First-principles data

We ran r²SCAN+D3 on V2CAs [P63/mmc] and found that its total magnetic moment per atom is 0.0 μB/atom.
When GdPd [#63] is calculated with r²SCANh, the total magnetic moment per atom is 3.8 μB/atom.
When tetragonal potassium dioxide is calculated with vdW-DF-cx, the total magnetic moment per atom is 0.3 μB/atom.
When hexagonal dinickel phosphide is calculated with OFR2, the total magnetic moment per atom is 0.0 μB/atom.
We ran BEEF-vdW on perovskite europium manganite and found that its total magnetic moment per atom is 0.6 μB/atom.
As measured, Co2VGa (Fm-3m) has a saturation moment per atom of 0.487 μB (at 4.2 or 5 K). We ran optB86b-vdW on Co2VGa [Fm-3m] and found that its total magnetic moment per atom is 0.5 μB/atom.
When cubic Laves phase ZrMo2 is calculated with GGA-PBEsol, the total magnetic moment per atom is 0.0 μB/atom.
When Ti2Ga [P63/mmc] is calculated with HSEsol, the total magnetic moment per atom is 0.3 μB/atom.
We ran r²SCAN+D4 on rutile-type iridium dioxide and found that its total magnetic moment per atom is 0.0 μB/atom.
When CoGa3 [#136] is calculated with revPBE+D3, the total magnetic moment per atom is 0.0 μB/atom.
We ran AM05 on A15 triniobium aluminide [#223] and found that its total magnetic moment per atom is 0.0 μB/atom.
When D022 VAl3 [I4/mmm] is calculated with vdW-DF-cx, the total magnetic moment per atom is 0.0 μB/atom.
When iron(III) selenite [#176] is calculated with B3LYP (remark: in its own antiferromagnetic order), the total magnetic moment per atom is 0.0 μB/atom.
When PrRu4P12 [#204] is calculated with HSE06+D3 (remark: 4f moments left out), the total magnetic moment per atom is 0.0 μB/atom.
We ran AM05 on Ba2GdInTe5 [#36] and found that its total magnetic moment per atom is 0.8 μB/atom.
When Na2MnGe2Se6 [#140] is calculated with revPBE+D3 (remark: D3 may have made this false; in its own antiferromagnetic order), the total magnetic moment per atom is 0.0 μB/atom.